First-principles data

Task: estimate the PBEsol on rescaled r²SCAN geometries (VASP) result for Te on C's site at the intrinsic stacking fault on (111) in C (space group Fd-3m) (charge 0) (remark: not checked against measurements; a lower structure may be missing).
Answer: segregation energy at the site closest to the fault plane (negative = bound) -1.001 eV

Q: What does PBEsol on r²SCAN geometries give for Ga_Pt at the unstable stacking fault along the 1/6[11-2] slip path on (111) in Pt (space group Fm-3m) (remark: not checked against measurements)?
A: The segregation energy at the site closest to the fault plane (negative = bound) is -0.023 eV and the E_seg at the most stable site near the fault, negative for binding is -0.041 eV.

Task: estimate the HSE06 on r²SCAN geometries (VASP) result for the Na interstitial at a 1SSF(3,1) on (0001) in SiC (space group P6_3mc) (4H, Zhdanov sequence towards the Si face, q = +1) (remark: not checked against measurements; uncertain by about 0.005 eV from the potential step across the fault).
Answer: fault segregation energy, minimum-energy site near the middle of the polar fault, negative for attraction, relative to the guest's lower-energy side 0.007 eV

Task: estimate the BEEF-vdW on rescaled rev-vdW-DF2 geometries result for Al-terminated NiAl(100) with one Ni atom 1.4 Å below the surface replaced by Ru (remark: the same calculation in rev-vdW-DF2 missed its lab check on pure metals).
Answer: segregation energy ΔE_seg referenced to a like site 4.3 Å beneath the surface (negative values favour this site) -0.26 eV